Simulation summary

formula & symmetry & system & theory & smallest eigenvalue of the on-site force-constant matrix of B [eV/Å²] & intermediate principal value of the onsite force-constant tensor Φii of the boron atom [eV/Å²] & on-site force constant of B along the stiffest direction [eV/Å²] \\
\hline
bixbyite indium sesquioxide & Ia-3 & B on the In site, C2 In site, q = +2, off-center B after relaxation & HSE06 hybrid DFT & 20.3 & 28.5 & 32.9 \\